First-principles data

When CuAgC4N6 (space group C2/m, no. 12) ((1,1) superlattice) is calculated with SevenNet-0+D3(BJ) (machine-learned potential) (remark: doubtful: it relaxed to a cell whose proportions differ from the given one's by over 8%), the formation energy from the elements is 0.30 eV per atom. We ran TM on Pt3Au (space group Pm-3m, no. 221) (remark: doubtful: it includes the strain energy of another functional's geometry) and found that its formation energy from the elements is 0.06 eV per atom. We ran PBEsol on Ti6TeS (space group Amm2) (1 + 1 superlattice) and found that its formation energy from the elements is -0.63 eV per atom. When Sr2Pd4ZnGe3 (space group P-4m2) is calculated with PET-OMAD-S (machine-learned potential), the formation energy from the elements is -0.71 eV per atom. We ran SG4 on MgGeSbAs (space group P-4, no. 81) ((2,2) superlattice) and found that its formation energy from the elements is -0.07 eV per atom. We ran LDA on Co3Ni3Pt2 (space group Pmmn, no. 59) ((2,2) superlattice) and found that its formation energy from the elements is -0.05 eV per atom. When Pb2CdSe3 (space group Immm) is calculated with LDA (remark: doubtful: it includes the strain energy of another functional's geometry), the formation energy from the elements is -0.53 eV per atom. We ran HSE06 on Ag2ScAlO4 (space group P2/m, no. 10) ((1,1) superlattice) and found that its formation energy from the elements is -2.17 eV per atom. We ran r²SCAN-L on Cr4Ga (space group I4/m) and found that its formation energy from the elements is 0.04 eV per atom. When Hf3Zr3GeBi2 (space group P-6, no. 174) ((1,1) superlattice) is calculated with r²SCAN, the formation energy from the elements is -0.34 eV per atom. When MnCu2Ag2ZnAl2 (space group P4mm) (1 + 1 superlattice) is calculated with PET-OMat-S (machine-learned potential), the formation energy from the elements is -0.08 eV per atom. When NbIr3 (space group P6_3/mmc, no. 194) is calculated with r²SCAN, the formation energy from the elements is -0.69 eV per atom. We ran r²SCAN on NaSmTe2 (space group R-3m, no. 166) and found that its formation energy from the elements is -1.47 eV per atom. When Y3Ru2Cd (space group P4/mmm, no. 123) is calculated with WC (remark: doubtful: it includes the strain energy of another functional's geometry), the formation energy from the elements is -0.38 eV per atom. We ran RPA@r²SCAN on AgPO2 (space group Pm) and found that its formation energy from the elements is -1.13 eV per atom. We ran PBEsol on BaCaZrPbO6 (space group C2/m, no. 12) ((2,2) superlattice) and found that its formation energy from the elements is -2.57 eV per atom. We ran LDA on Y3PSbAs (space group P4/mmm, no. 123) ((1,1) superlattice) (remark: doubtful: it includes the strain energy of another functional's geometry) and found that its formation energy from the elements is -1.45 eV per atom. When Zr2TiSnS2Se6 (space group Cm, no. 8) ((2,2) superlattice) is calculated with r²SCAN (remark: doubtful: it includes the strain energy of another functional's geometry), the formation energy from the elements is -1.22 eV per atom. When CoNiSi (space group Pnma, no. 62) is calculated with r²SCAN (remark: doubtful: it includes the strain energy of another functional's geometry), the formation energy from the elements is -0.40 eV per atom. We ran LDA on Hf2O (space group P-3m1, no. 164) (remark: doubtful: it includes the strain energy of another functional's geometry) and found that its formation energy from the elements is -2.02 eV per atom. When SnGeSeTe (space group R3m) is calculated with revTPSS, the formation energy from the elements is -0.29 eV per atom. When ordered Ta0.5Nb0.5Au4Ag (space group P4/mmm, no. 123) ((1,1) superlattice) is calculated with PBEsol, the formation energy from the elements is -0.09 eV per atom. We ran r²SCAN+rVV10 on a sheet of NpO2F2 and found that its formation energy from the elements is -3.18 eV per atom. When ordered PbHf0.5Zr0.5O3 (space group Amm2, no. 38) ((2,2) superlattice) is calculated with PBEsol, the formation energy from the elements is -2.55 eV per atom.